First-principles data

[HSE06] PbHfN2O8 (space group P-3): calculated lowest direct band-gap energy E_dir = 5.661 eV
[rVV10] O (space group Cmme) (remark: doubtful: it relaxed to a cell whose proportions differ from the given one's by over 8%): calculated lowest direct band-gap energy E_dir = 0.763 eV
[M11] C5H4N2O3Te2 (space group P-1): calculated lowest direct band-gap energy E_dir = 7.245 eV
[LAK] Mg2Sn4Se5Te (space group P3m1) (remark: doubtful: the gap is so narrow that the bands may be crossed or inverted): calculated lowest direct band-gap energy E_dir = 0.363 eV
[B3PW91] CH4N2S (space group Pmc2_1): calculated lowest direct band-gap energy E_dir = 4.982 eV
[HSE06] Na2ZnBr4 (space group Cmmm), +2% biaxial strain in the (001) plane, other dimensions held: calculated lowest direct band-gap energy E_dir = 4.457 eV, strain energy = 1.881 meV/atom, mean biaxial stress (tension positive) = 0.651 GPa
[HSE06] Mg2PbCl6 (space group P-31m): calculated lowest direct band-gap energy E_dir = 5.273 eV, Voigt–Reuss–Hill shear modulus = 15.68 GPa, Young's modulus E in the Hill approximation = 41.23 GPa, single-crystal elastic constant C11 = 63.29 GPa, single-crystal elastic constant C12 = 29.82 GPa, single-crystal elastic constant C13 = 26.84 GPa
[PBEsol] PbZrO3 (space group Amm2), +1.5% uniaxial strain along [001], other dimensions held: calculated lowest direct band-gap energy E_dir = 2.876 eV
[rVV10] CO2-III (space group Cmce), at 6 GPa: calculated lowest direct band-gap energy E_dir = 7.086 eV
[HSE06] Pb4Zn4Se7Te (space group P3m1), on the lattice of Cd4Zn4Se7Te: calculated lowest direct band-gap energy E_dir = 0.979 eV
[HSE06] YScSe2O6F2 (space group Pm), -0.8% biaxial strain in the (010) plane: calculated lowest direct band-gap energy E_dir = 5.258 eV
[PBEsol0] LiBaAgHfS4 (space group P-42c): calculated lowest direct band-gap energy E_dir = 3.381 eV, median optical transition energy = 7.482 eV
[PBEsol+U] Sn2Zn2SeTe3 (space group P3m1): calculated lowest direct band-gap energy E_dir = 0.771 eV